crystal & case & theory & remark & harmonic frequency [1/cm] \\
\hline
low-cristobalite SiO2(101) (single-silanol coverage: 4.9 nm⁻²) & band of the Si-O stretch of OH bonded to Hf and Si (mixed with the Si-O stretch of OH bonded to Ga and Si; one mode per cell) at the reacting site after the step Ga-O-H* + HfCl4 → Ga-O-HfCl3* + HCl (earlier: GaMe3 binds at O-H and loses Me as CH4, then H2O replaces the grafted group's Me with OH, releasing CH4 (twice)), A_cell = 1.6 nm² & GGA-PBEsol & such values missed their lab check in r2SCAN+rVV10; another conformer than in r2SCAN+rVV10; the product may have lower forms & 827 \\